DFT results

fluorite-type cobalt disilicide, (111) slab, 12.3 Å thick layer by PBE -> work function 5.00 eV [observed: CoSi2 (Fm-3m): work function 4.62 eV (polycrystal)]
beta-antimony tetroxide (C2/c), (110) slab, 10.1 Å thick layer by PBE -> work function 5.67 eV
hafnium ditelluride (P3̄m1), 2D sheet, 1-layer-thick film by LDA -> work function 5.01 eV
WMo (Cmmm), (010) surface, 4.5 Å film by WC -> work function 4.81 eV
CrB-type zirconium monosilicide, (001) slab, 13.1 Å thick layer by PBEsol -> work function 3.64 eV
LiFeP (P4/nmm), (100) surface, 9.2 Å film by PBEsol (remark: doubtful) -> work function 4.29 eV
Ni₃Fe (I4/mmm), (100) slab, 7.0 Å thick layer by r2SCAN -> work function 4.69 eV
indium, (001) slab, thickness ≈ 7 Å, Fe substituted for the outermost In by PBEsol -> work function 4.36 eV
epsilon-Cu₃Sn (Pmmn), (100) slab, 4.3 Å thick layer by PBE -> work function 4.49 eV
Ni3Sn4 (C2/m), (001) surface, 10.2 Å film by LDA -> work function 4.51 eV
full-Heusler VMn₂Al, (110) slab, 8.2 Å thick layer by LDA (remark: doubtful) -> work function 4.73 eV
RuCuAl4 (I422), (100) surface, 11.9 Å film by PBEsol -> work function 4.18 eV
orthorhombic cobalt ditelluride, (010) slab, 9.4 Å thick layer by PBEsol -> work function 4.81 eV
AuIn2 (P4/nmm), (100) surface, 5.3 Å film by PBE -> work function 4.04 eV
NbW3 (Cmmm), (010) surface, 6.8 Å film by r2SCAN -> work function 4.79 eV
TiNbO₄ (I4̄m2), (100) slab, 7.8 Å thick layer by WC -> work function 3.88 eV
GaAlN₂ (R3̄m), (112̄0) slab, 7.4 Å thick layer by LDA -> work function 4.88 eV
W4Mo (C2/m), (110) surface, 4.2 Å film by PBE -> work function 4.44 eV
NiTe (R-3m), sheet, 1 layer by PBE+D3(BJ) -> work function 4.58 eV
B2 LiPd, (110) slab, 4.2 Å thick layer by revPBE -> work function 3.76 eV
ruthenium dioxide, (100) slab, thickness ≈ 9 Å, Se substituted for the outermost O by LDA -> work function 5.25 eV
W₂MoSi₆ (C2/m), (100) slab, 3.9 Å thick layer by r2SCAN -> work function 4.79 eV
FeB-type YNi (Pnma), (010) surface, 8.1 Å film by PBEsol -> work function 3.45 eV
Cu₂HfP₂ (P3̄m1), (0001) slab, 18.3 Å thick layer by LDA -> work function 4.79 eV